DFT results

- magnesium iridium gallium germanide Mg3IrGa3Ge2 in #189: r²SCAN calculated Eg 0.00 eV
- La-Pt-Pd compound La2PtPd2 in #71: HSEsol calculated Eg 0.00 eV
- bismuth selenide Bi2Se3 in #11, (100) facet, 7.2 Å film: GGA-PBEsol calculated Eg 1.08 eV [observed: bulk Bi2Se3 (tetradymite, R-3m): band gap = 0.27 eV (298 K)]
- Na2TiTeO6 in R-3, (11-20) surface, 5.4 Å film: N12 ionisation energy 5.82 eV